{"formula": "amorphous InGaZnO4", "case": "O atom (bonded to 2 In and 2 Zn; 3.33 Å from the defect) at an O vacancy (charge +2; the missing O was bonded to 1 In, 1 Ga and 1 Zn; nearest metals Zn at 2.0 Å, Ga at 2.3 Å, In at 2.5 Å, Ga at 3.1 Å and Ga at 3.3 Å)", "xc": "LAK on r2SCAN geometries", "remark": "such values missed their lab check; a learned potential made the glass; the sign means little, as η is near 1", "¹⁷O quadrupole coupling constant (C_Q) [MHz]": -1.62}